Computed values

Task: estimate the r2SCAN meta-GGA result for cubic ZrO2 [Fm-3m] (remark: doubtful: it includes the strain energy of another functional's geometry).
Answer: structural energy difference relative to the Pca21 form 42.81 meV atom⁻¹